DFT results

amorphous HfO2 with 6.7 OH per nm², reaction O-H* + HfCl4 → O-HfCl3* + HCl at a full inhibitor layer of aniline (bound by aniline + OH* → C6H6N* + H2O; 4.2 per nm²), less one molecule per cell,, 1.19 nm² cell, gas at 10 Pa; transition-state theory on rev-vdW-DF2//r2SCAN+rVV10 (remark: not checked against measurements; from a constrained structure, not a true saddle; one patch of a glass that a learned potential made; the top may be a constrained point on the way into the layer; with estimated vibrations); Arrhenius activation energy of the reaction from the adsorbed state (250 °C) 0.39 eV; log10 of the rate constant of the reaction from the adsorbed state in s⁻¹ (250 °C) 9.7; log10 of the reaction probability per collision (250 °C) -4.4
gaseous Cr(guan)3, guan: N,N'-diisopropyl-2-dimethylamidoguanidinato; ωB97M-V//PBE0-D3(BJ); ground-state spin multiplicity 4